amorphous In-Ga-Zn-O (In:Ga:Zn = 5:1:6), O atom (bonded to 3 In and 1 Zn; 3.48 Å from the defect) at interstitial H (charge -1; as a hydroxyl; nearest metals Zn at 2.6 Å, In at 2.7 Å, Ga at 2.8 Å, In at 2.9 Å and In at 2.9 Å)
functional: LAK on r²SCAN geometries
remark: such values missed their lab check; a learned potential made the glass; it may ionize in a larger cell; metals trap two of the electrons, and in HSE06 such forms are almost never as stable as charge +1; the sign means little, as η is near 1
¹⁷O QCC (C_Q): -1.82 MHz

amorphous In-Ga-Zn-O (In:Ga:Zn = 1:4:1), O atom (bonded to 3 Ga; 1.55 Å from the defect) at interstitial H (charge -1; as a hydroxyl; nearest metals Ga at 2.5 Å, Zn at 2.5 Å, Ga at 2.5 Å, Ga at 2.5 Å and Ga at 2.7 Å)
functional: LAK on r²SCAN geometries
remark: such values missed their lab check; a learned potential made the glass; metals trap two of the electrons, and in HSE06 such forms are almost never as stable as charge +1; includes a lasting rearrangement of the glass
¹⁷O QCC (C_Q): 4.27 MHz